Calculated properties

According to r²SCAN+rVV10, a top Hf atom (originally bonded to 6 F) carrying 1 C2H5 (the surface has 1 F fewer) on HfF4 in the amorphous phase (1.39 nm^2 surface supercell) (remark: one site of one small amorphous model) has a Bader charge of the Hf atom of 2.73 e, a total Bader charge of the ligands of -0.47 e, an outward displacement of the Hf atom of 0.06 Å, a length of the Hf atom's shortest bond to the surface of 2.06 Å and a number of the Hf atom's remaining bonds to the surface of 4.
According to r²SCAN+rVV10, a top Hf atom (originally bonded to 5 F and 1 O) on a-HfO2 with 6.7 F/nm² (1.19 nm^2 surface supercell) (remark: one patch of a glass that a learned potential made; the surface is metastable, as it has a lower form) has a Bader charge of the Hf atom of 2.81 e and a length of the Hf atom's shortest bond to the surface of 1.96 Å.